DFT results

Task: estimate the PBEsol+D3(BJ) result for Na2InPb (space group F-43m).
Answer: formation energy per atom -0.14 eV/atom

Q: What does DFT (PBE) give for Pb2Si2CGe3 (space group Amm2)?
A: The formation energy per atom is 0.33 eV/atom.

Q: What does r2SCAN meta-GGA give for scandium niobate (space group P-4m2)?
A: The formation energy per atom is -3.23 eV/atom.

Q: What does LAK give for Sr2HfRuO6 (space group C2/m) (remark: doubtful: it includes the strain energy of another functional's geometry)?
A: The formation energy per atom is -2.96 eV/atom.